orthorhombic ScSeBr (Pmmn) was studied in r²SCAN+D4, where its calculated direct band gap equals 1.84 eV. Within r²SCAN, trigonal tellurium disulfide (P-3m1) is found to have a largest principal effective mass of holes of 1.06 m₀, a splitting between the top two valence bands at the VBM of 1.51 eV, a minimum interband spacing to the next-higher band over near-edge electron states of 0.94 eV, a minimum VB1–VB2 splitting over states near the VBM of 1.15 eV and a p-type Fermi surface complexity factor Nv*K* of 4.3. rhombohedral Mg2TiSiO6 (R-3) was studied in HSE06, where its calculated bandgap equals 5.4 eV. Within r²SCAN, trigonal PbPtSe (P3121) is found to have a volume of 24 Å^3/atom. Within isotropic Eliashberg theory in r²SCAN, hexagonal DyIr3B2 (P6/mmm) is found to have an isotropic Eliashberg Tc of 6.0 K. orthorhombic MnSbO4 (Cmmm) was studied in HSE06, where its calculated bandgap equals 3.4 eV. As measured, PbI2 (P-3m1) has a band gap of 2.32 eV (298 K, direct). Within r²SCAN+rVV10, PbI2 (Pca21) is found to have a calculated direct band gap of 2.26 eV. tetragonal ThBi2 (P4/nmm) was studied in linear response in PBEsol, where its EPC constant λ equals 0.27. Within r²SCAN, Li2Be2SbAs (P3m1) is found to have a calculated bandgap of 1.3 eV. Within an independent-particle absorption spectrum (r²SCAN+D4, shifted to HSE06's gap), monoclinic niobium oxide dichloride (C2) is found to have a high-frequency dielectric constant ε∞ in the independent-particle approximation of 5.04, a static birefringence Δn (IPA) of 0.484, an independent-particle refractive index in the long-wavelength limit of 2.24 and a calculated absorption onset offset E_onset − Eg of 0.19 eV. Within PBEsol, at 300 K with vibrations, Mg2Pd5Hg2Zn (P4/mmm) is found to have an atomic volume at 300 K with phonon contributions (PBEsol) of 15.93 Å^3/atom. rhombohedral InAlO3 (R3m) was studied in r²SCAN, of the electrons alone, where its refractive index equals 1.915 and its optical anisotropy Δn equals 0.077.